Within rev-vdW-DF2, SiHCH3* dissociation into CH3* + SiH* on ScSi(010) with a mixed Sc/Si termination (c < a < b) (remark: not checked against measurements) is found to have a ΔEr (each adsorbed species calculated separately) of -0.33 eV.
The etch step (*O)SiF3 + HCl(g) + H2O(g) → *OH + H2O(g) + SiClF3(g) (HCl breaking the last Si-O back bond, with H2O as the proton's relay; once the site has reacted with 2 HF) on amorphous SiO2 with 4.1 OH per nm² (at a site where one Si atom starts bonded to F at 1.56, F at 1.57, F at 1.57, O at 1.60 Å, 1.45 nm² cell) was studied in ωB97M-V//r²SCAN+rVV10 with a CCSD(T) cluster correction (remark: not checked against measurements; one patch of a glass that a learned potential made; one site of one small amorphous model; the surface is metastable, as it has a lower form), where its reaction energy ΔE = E(separated products) − E(separated reactants) equals 0.45 eV, its ΔE_rxn (separated reactants → adsorbed products, before desorption) equals -0.23 eV and its combined desorption energy of the two gas-phase products equals 0.68 eV.
cyclo[CH(O)CHCHCHCH]* → C5H5* + O* on the Ir(100) surface was studied in RPBE//rev-vdW-DF2 (remark: not checked against measurements), where its ΔEr (each adsorbed species calculated separately) equals -0.81 eV.
adsorbed SiH2I2 → adsorbed SiHI2 + adsorbed H on Ni/Si-terminated NiSi(111) bearing 1.9 acac ligands per nm² (1.54 nm² cell, acac: acetylacetonate) was studied in r²SCAN+rVV10//rev-vdW-DF2 (remark: not checked against measurements), where its ΔEr (each adsorbed species calculated separately) equals -1.26 eV.
Within optB88-vdW//rev-vdW-DF2, HCHO* → CH2* + O* on Mo(110) precovered with 1.8 CH2CHCHCH2/nm² (simulation cell of 1.12 nm² in the surface plane) (remark: not checked against measurements; the layer has a lower arrangement that the search missed) is found to have a ΔEr (each adsorbed species calculated separately) of -1.54 eV.
Within rev-vdW-DF2, the reaction AlH(acac)* → Al(acac)* + H* on Al/Ru-terminated RuAl(110) (acac: acetylacetonate) (remark: this method puts whole depositions too far uphill) is found to have a ΔEr (each adsorbed species calculated separately) of 0.19 eV.
The reaction O-H* + O-Ti(NMe2)3* → (O)2Ti(NMe2)2* + HNMe2 (later ligand exchange; following O-H* + Ti(NMe2)4 → O-Ti(NMe2)3* + HNMe2; the grafted Ti is bonded to one O and one OH of the surface) on hydroxyl-covered (0001) face of hexagonal La2O3 with an areal density of 10.0 OH nm⁻² (1.20 nm² slab cell) was studied in RPBE//r²SCAN+rVV10 (remark: not checked against measurements; other bonds change too), where its ΔE_rxn (separated products) equals -1.12 eV.
Within rev-vdW-DF2//r²SCAN+rVV10, the etch step (*GeF)(*Si)2SiF + H(g) → (*Si)2SiHF + *GeF• (H• breaking the Si-Ge dimer bond, from the Si side) on (2×1) Si0.5Ge0.5(100) with one fluorine atom chemisorbed on each atom of the surface dimers (at a site with one Si that starts bonded to F at 1.60, Si at 2.35, Si at 2.36 and Ge at 2.47 Å, whose 2.47 Å bond breaks, 1.22 nm² cell) (remark: not checked against measurements; one random arrangement of the alloy) is found to have a ΔE_rxn from isolated reactants to product of -2.01 eV.
The etch step (*Si)GeF3 → *SiF + GeF2(g) (GeF2 leaving; once the site has reacted with 2 F2; Ge in place of the reacting Si atom) on Si(100)-(2×1), with one F on each dimer atom (1.18 nm² cell) was studied in r²SCAN+rVV10 (remark: this method missed its lab check on desorption), where its reaction energy including product desorption equals 0.63 eV.
Within r²SCAN+rVV10, the ligand transfer F* + B(CH3)3 → CH3* + BF(CH3)2, which hands CH3 to a top Li atom (originally bonded to 5 F) on LiF(100) (1.18 nm² cell) (remark: not checked against measurements; the ligand ends on another atom) is found to have a reaction energy ΔE = E(separated products) − E(separated reactants) of 2.01 eV.
SiFI2* → SiFI* + I* on the Mo/Si-terminated (110) surface of tetragonal MoSi2 was studied in rev-vdW-DF2 (remark: not checked against measurements), where its ΔEr (each adsorbed species calculated separately) equals 0.25 eV.
Within RPBE//rev-vdW-DF2, the decomposition of adsorbed CH2CHCH2 to adsorbed CH2CCH2 and adsorbed H on silicon-terminated NiSi2(111) with 2.6 preadsorbed silicon atoms per square nanometer (simulation cell of 1.15 nm² in the surface plane) (remark: not checked against measurements; the surface itself rearranges) is found to have a ΔEr (each adsorbed species calculated separately) of -0.10 eV.
The reaction Si-O + NH3 → Si-NH2 + H-O of one molecule with one Si-O bond in amorphous-phase TiSi2O6 (at a typical Si–O–Si linkage of 134°, breaking bond 1.61 Å, target Si bonded to 4 O, leaving O to 2 Si) was studied in rev-vdW-DF2 on r²SCAN+rVV10 geometries (remark: the same calculation in r2SCAN+rVV10 missed its lab check on reaction energies; a learned potential made the glass; other bonds change too; the search is unsure in glasses with a metal; the attacked bond doesn't fully break; counted from a lower form of the glass), where its net reaction energy E_rxn (reference: molecule in vacuum and empty glass matrix, negative values favorable) equals 0.86 eV.
Within rev-vdW-DF2, the reaction AlH(CH3)2* → Al(CH3)2* + H* on Al-terminated γ-TiAl(110) precovered with 4.4 N(CH3)2 per nm² (1.37 nm² cell) (remark: this method puts whole depositions too far uphill; the layer rearranges into a higher form than its reference, and a lower one may exist; an adsorbed state may be short-lived) is found to have a ΔEr (each adsorbed species calculated separately) of -0.95 eV.
the reaction Ni(Me-amd)2* + H* → Ni(Me-amd)* + HMe-amd* on Ni(111) (HMe-amd: N,N'-dimethylacetamidine, Me-amd: N,N'-dimethylacetamidinate) was studied in r²SCAN+rVV10//rev-vdW-DF2 (remark: this method puts whole depositions too far uphill), where its ΔEr (each adsorbed species calculated separately) equals 0.49 eV.
The etch step (*C)3CH + F(g) → (*C)3C• + HF(g) (F• taking H) on diamond(111), with one H on each top C atom (0.88 nm² cell) was studied in rev-vdW-DF2//r²SCAN+rVV10 (remark: not checked against measurements), where its reaction energy ΔE = E(separated products) − E(separated reactants) equals -1.77 eV, its ΔE_rxn (separated reactants → adsorbed products, before desorption) equals -2.25 eV and its reaction energy of the product desorption step equals 0.48 eV.